PET-MAD-S 1.6 (machine-learned potential) gives CaMg<sub>5</sub>As<sub>4</sub> [P-3m1] a bulk modulus of 54 GPa.

DFT-HSE06 gives TiWGe [I4mm] a bulk modulus of 204 GPa.